According to GGA-PBEsol, B_{i} in zinc-blende GeSi (modeled as ordered, charge state q = +1) (remark: from a small supercell, whose images affect the defect strongly) has a distance between B and its nearest Si neighbour of 2.06 angstrom, a B–Si stretching force constant for the nearest Si atom of 6.7 eV/Å², a distance between B and its nearest Ge neighbour of 2.16 angstrom, a B–Ge stretching force constant for the nearest Ge atom of 5.6 eV/Å², an interatomic distance r between B and its 2nd–4th closest Ge atoms of 2.30 angstrom and a k_stretch(B–Ge) for the 2nd–4th closest Ge atoms to B of 2.5 eV/Å².
At the HSE level, B on C's site in 4H-SiC (P63mc) (4H polytype, quasi-cubic (k) C site, charge -1) shows a d(B–Si) for the 4 closest Si atoms of 1.90 angstrom and a B–Si bond-stretching stiffness for each of the 4 Si atoms closest to B of 14.2 eV/Å².